First-principles data

Calculations on a neutral missing tin atom (site 2 of 3) in GeSiCSn (P3m1, no. 156) (36 atoms per supercell) with SCAN yield a density of states within about 0.4 eV of the Fermi level of 0.121 states/eV per atom. Calculations on a silicon atom occupying a gallium lattice site (site 3 of 4) in ordered GaAs₀.₂₅Sb₀.₇₅ (R3m, no. 160) (with 25% silicon) with LDA yield a density of states within about 0.4 eV of the Fermi level of 0.248 states/eV per atom.